{"compound": "amorphous Si3N4 with 4.3 NH2/nm² and 4.3 NH/nm²", "system": "band of the antisymmetric Si-N stretch of NH bonded to two Si (one mode per cell), simulation cell of 1.2 nm²", "method": "PBEsol", "remark": "such values missed their lab check in r2SCAN+rVV10; one small patch, and a learned potential made the glass", "harmonic wavenumber [cm-1]": 937}